crystal, case, theory, remark, result
unsupported 8-cation-layer Hf0.5Zr0.5O2 (100) slab cleaved from the tetragonal P42/nmc phase, "1 O replaced (2 Cl for each) per 37 Å² surface cell per side, layer-by-layer Hf/Zr ordering, indices of the 3.6 × 3.6 × 5.2 Å bulk cell", r2SCAN+rVV10, not checked against measurements, "E_surf (mean of both faces, relative to the crystal and free HCl and H2O at 0 K) 0.66 J m-2; energy with respect to the bulk monoclinic (P21/c) phase and isolated HCl and H2O molecules at 0 K 286.0 meV per cation; energy of the uncleaved crystal above the bulk monoclinic phase (space group P21/c) 94.5 meV per cation; magnitude of the vacuum-level step across the film 0.00 eV"
a free-standing (101) film of 8 cation layers cut from monoclinic (P21/c) ZrO2, with 3 H2O taken up on each face per 42 Å² cell, one-shot HSE06 on r2SCAN+rVV10 orbitals and geometries, the same calculation in r2SCAN+rVV10 missed its lab check, "E_surf (mean of both faces, relative to the crystal and free H2O at 0 K) 0.04 J m-2; total-energy change on adsorption per H2O added to the pristine slab (negative if stabilizing) -1.323 eV"